Calculations on the (10-17) Au$_2$Sb$_3$ surface in R-3m, No. 166 with r2SCAN+rVV10 (remark: perhaps lowered by a distortion) yield a surface energy σ of 0.70 J/m².
With r2SCAN meta-GGA, we obtain for the (3 1 1) Cu$_3$VSe$_4$ surface in P-43m, No. 215 (remark: may be polar) a surface energy σ of 0.61 J/m².
With r2SCAN meta-GGA, we obtain for the (-111) surface of Ag8Ga8TeSe7S8 in P1 a surface energy σ of 0.38 J/m².
Calculations on the (2 0 -1) NbSe$_5$ surface in C2/m, No. 12 with rev-vdW-DF2 yield a surface energy σ of 0.28 J/m².
Calculations on the (331) surface of YbAu2In in Fm-3m with DFT (PBEsol) yield a surface energy σ of 0.97 J/m².
Calculations on the (0 0 1) beta-Zr surface in Im-3m, No. 229 with r2SCAN meta-GGA yield a surface energy σ of 1.50 J/m². In experiments on Zr (α (hcp), P63/mmc), the mean surface energy is 1.9 J/m².
With r2SCAN meta-GGA, we obtain for the (1 0 0) Zr$_4$RuTe$_4$ surface in I4/m, No. 87 a surface energy σ of 0.60 J/m².
With r2SCAN meta-GGA, we obtain for the (01-12) MgTi$_2$O$_4$ surface in R3m, No. 160 a surface energy σ of 1.37 J/m².
With r2SCAN meta-GGA, we obtain for the (101) surface of Sc3InO2 in Pmmn a surface energy σ of 0.98 J/m².
With r2SCAN+rVV10, we obtain for the (210) surface of CsI in Fm-3m a surface energy σ of 0.19 J/m².
With DFT (PBEsol), we obtain for the (10-10) surface of Nb2AlC MAX phase in P63/mmc a surface energy σ of 2.36 J/m².
With r2SCAN meta-GGA, we obtain for the (1 1 0) Ag$_2$SnTe$_2$S surface in Cc, No. 9 a surface energy σ of 0.21 J/m².